Computed values

CdSe in P6_3mc (hexagonal wurtzite, shear plane (0001), shear direction [2-1-10], cell otherwise free to deform) was studied in DFT (PBEsol) (remark: the same calculation in r2SCAN missed its lab check), where its ideal shear strength (ISS) taken as the first peak in true stress equals 2.32 GPa.
Mo5Si3 in I4/mcm (W5Si3-type structure, in shear on (110) along [001], other stresses relaxed) was studied in DFT (PBEsol) (remark: the same calculation in r2SCAN missed its lab check), where its ideal shear strength (ISS) taken as the first peak in true stress equals 17.0 GPa.
NbN in Fm-3m (sheared along [001] on (110), cell otherwise free to relax) was studied in RPBE (remark: the same calculation in r2SCAN missed its lab check; in r2SCAN the structure is unstable, or nearly so, even before it's strained; another distortion may set in much earlier; earlier instabilities weren't tested), where its ideal shear strength (ISS) taken as the first peak in true stress equals 53.6 GPa.